Computed values

According to r2SCAN+rVV10, monoclinic C13H11N3O7 in No. 4 has an electrons per atom (filled shells, N 2p) of 2.5 and a band centre from the valence band top (filled shells, N 2p) of -7.87 eV. According to r²SCAN, Co in Im-3m has an electrons per atom (filled shells, Co 3d) of 7.7 and a band centre from the Fermi level (filled shells, Co 3d) of -3.30 eV. At the r2SCAN+U level, monoclinic Cu5Zn4Te3O18 in No. 15 shows an electrons per atom (filled shells, Cu 3d) of 9.2, a band centre from the valence band top (filled shells, Cu 3d) of -3.42 eV, an electrons per atom (filled shells, Zn 3d) of 9.9, a band centre from the valence band top (filled shells, Zn 3d) of -4.77 eV, an electrons per atom (filled shells, Te 5s) of 0.7 and a band centre from the valence band top (filled shells, Te 5s) of -10.20 eV. According to r2SCAN+rVV10, monoclinic C16H14F3N5O in No. 4 has an electrons per atom (filled shells, C 2p) of 2.7, a band centre from the valence band top (filled shells, C 2p) of -4.98 eV, an electrons per atom (filled shells, H 1s) of 0.7, a band centre from the valence band top (filled shells, H 1s) of -5.60 eV, an electrons per atom (filled shells, O 2p) of 4.8 and a band centre from the valence band top (filled shells, O 2p) of -3.33 eV. According to r2SCAN+rVV10, (O2)BiF6 in P-1 has an electrons per atom (filled shells, F 2p) of 5.5 and a band centre from the valence band top (filled shells, F 2p) of -1.40 eV. According to r²SCAN, monoclinic Au4GaSn in No. 12 has an electrons per atom (filled shells, Sn 5s) of 1.6, a band centre from the Fermi level (filled shells, Sn 5s) of -7.45 eV, an electrons per atom (filled shells, Sn 5p) of 2.8 and a band centre from the Fermi level (filled shells, Sn 5p) of -3.71 eV. At the r2SCAN+rVV10 level, triclinic C23H14O in No. 2 shows an electrons per atom (filled shells, C 2p) of 2.8, a band centre from the valence band top (filled shells, C 2p) of -5.13 eV, an electrons per atom (filled shells, H 1s) of 0.7, a band centre from the valence band top (filled shells, H 1s) of -6.24 eV, an electrons per atom (filled shells, O 2p) of 4.6 and a band centre from the valence band top (filled shells, O 2p) of -3.83 eV. According to r2SCAN+rVV10, Rb2CuCrS4 in Fddd has an electrons per atom (filled shells, Rb 4p) of 6.0, a band centre from the Fermi level (filled shells, Rb 4p) of -10.90 eV, an electrons per atom (filled shells, Cu 3d) of 9.6, a band centre from the Fermi level (filled shells, Cu 3d) of -2.70 eV, an electrons per atom (filled shells, Cr 3d) of 5.0 and a band centre from the Fermi level (filled shells, Cr 3d) of -3.10 eV. At the r2SCAN+rVV10 level, C16H12O2S in P-1 shows an electrons per atom (filled shells, C 2p) of 2.9, a band centre from the valence band top (filled shells, C 2p) of -4.62 eV, an electrons per atom (filled shells, H 1s) of 0.7, a band centre from the valence band top (filled shells, H 1s) of -5.75 eV, an electrons per atom (filled shells, O 2p) of 4.8 and a band centre from the valence band top (filled shells, O 2p) of -3.54 eV. At the r²SCAN level, tetragonal ScZr6In in No. 123 shows an electrons per atom (filled shells, In 5p) of 2.5 and a band centre from the Fermi level (filled shells, In 5p) of -2.28 eV. According to r²SCAN, orthorhombic RbHSeO4 in No. 19 has an electrons per atom (filled shells, Rb 4p) of 6.0, a band centre from the valence band top (filled shells, Rb 4p) of -7.59 eV, an electrons per atom (filled shells, H 1s) of 0.4, a band centre from the valence band top (filled shells, H 1s) of -6.87 eV, an electrons per atom (filled shells, Se 4p) of 1.5 and a band centre from the valence band top (filled shells, Se 4p) of -4.85 eV. At the r2SCAN+rVV10 level, C32H36Cl2N4O4Ru in P-1 shows an electrons per atom (filled shells, N 2p) of 3.3, a band centre from the valence band top (filled shells, N 2p) of -6.00 eV, an electrons per atom (filled shells, H 1s) of 0.6, a band centre from the valence band top (filled shells, H 1s) of -6.36 eV, an electrons per atom (filled shells, Ru 4d) of 6.7 and a band centre from the valence band top (filled shells, Ru 4d) of -1.52 eV. At the r²SCAN level, tetragonal Mg2Rh5InSi2 in No. 127 shows an electrons per atom (filled shells, Rh 4d) of 8.6, a band centre from the Fermi level (filled shells, Rh 4d) of -2.71 eV, an electrons per atom (filled shells, In 5s) of 1.1, a band centre from the Fermi level (filled shells, In 5s) of -6.50 eV, an electrons per atom (filled shells, In 5p) of 2.2 and a band centre from the Fermi level (filled shells, In 5p) of -3.38 eV. At the r2SCAN+rVV10 level, monoclinic Rb3YU2Te6 in No. 12 shows an electrons per atom (filled shells, Rb 4p) of 6.0, a band centre from the valence band top (filled shells, Rb 4p) of -12.27 eV, an electrons per atom (filled shells, Y 4d) of 1.8, an electrons per atom (filled shells, U 6d) of 2.0, an electrons per atom (filled shells, U 5f) of 3.2 and a band centre from the valence band top (filled shells, U 5f) of -0.20 eV. According to r²SCAN, Pd3In in Pmmn has an electrons per atom (filled shells, Pd 4d) of 9.4, a band centre from the Fermi level (filled shells, Pd 4d) of -2.58 eV, an electrons per atom (filled shells, In 5s) of 1.1, a band centre from the Fermi level (filled shells, In 5s) of -6.20 eV, an electrons per atom (filled shells, In 5p) of 1.9 and a band centre from the Fermi level (filled shells, In 5p) of -3.59 eV. At the r²SCAN level, tetragonal CaPdGaGe2 in No. 119 shows an electrons per atom (filled shells, Ge 4s) of 1.3, a band centre from the Fermi level (filled shells, Ge 4s) of -9.41 eV, an electrons per atom (filled shells, Ge 4p) of 3.1 and a band centre from the Fermi level (filled shells, Ge 4p) of -3.71 eV. According to r²SCAN, tetragonal HfPd4Zn2Sn in No. 123 has an electrons per atom (filled shells, Sn 5s) of 1.4, a band centre from the Fermi level (filled shells, Sn 5s) of -8.57 eV, an electrons per atom (filled shells, Sn 5p) of 3.1 and a band centre from the Fermi level (filled shells, Sn 5p) of -4.11 eV. According to r²SCAN, triclinic KAc(SO4)2 in No. 2 has an electrons per atom (filled shells, S 3p) of 1.2, a band centre from the valence band top (filled shells, S 3p) of -5.90 eV, an electrons per atom (filled shells, O 2p) of 4.8 and a band centre from the valence band top (filled shells, O 2p) of -2.59 eV. At the r2SCAN+rVV10 level, monoclinic Cs4AgBr2Cl in No. 10 shows an electrons per atom (filled shells, Cl 3p) of 5.8 and a band centre from the valence band top (filled shells, Cl 3p) of -2.94 eV. According to r²SCAN, tetragonal Ta5Ga2Al in No. 140 has an electrons per atom (filled shells, Al 3p) of 2.3 and a band centre from the Fermi level (filled shells, Al 3p) of -3.29 eV. According to r²SCAN, tetragonal YMg4Pt15 in No. 123 has an electrons per atom (filled shells, Y 4d) of 2.3, a band centre from the Fermi level (filled shells, Y 4d) of -3.44 eV, an electrons per atom (filled shells, Pt 5d) of 9.0 and a band centre from the Fermi level (filled shells, Pt 5d) of -3.26 eV. At the r²SCAN level, HfZr2Ni3PdAs4 in Pm shows an electrons per atom (filled shells, Pd 4d) of 9.1, a band centre from the Fermi level (filled shells, Pd 4d) of -4.02 eV, an electrons per atom (filled shells, As 4s) of 1.5, a band centre from the Fermi level (filled shells, As 4s) of -12.24 eV, an electrons per atom (filled shells, As 4p) of 3.8 and a band centre from the Fermi level (filled shells, As 4p) of -4.40 eV. According to r2SCAN+rVV10, orthorhombic AgNO2 in No. 44 has an electrons per atom (filled shells, Ag 4d) of 9.9, a band centre from the valence band top (filled shells, Ag 4d) of -2.34 eV, an electrons per atom (filled shells, N 2p) of 2.6, a band centre from the valence band top (filled shells, N 2p) of -7.42 eV, an electrons per atom (filled shells, O 2p) of 4.4 and a band centre from the valence band top (filled shells, O 2p) of -4.97 eV. At the r²SCAN level, orthorhombic Pd8PtSb2 in No. 71 shows an electrons per atom (filled shells, Sb 5p) of 3.1 and a band centre from the Fermi level (filled shells, Sb 5p) of -4.76 eV.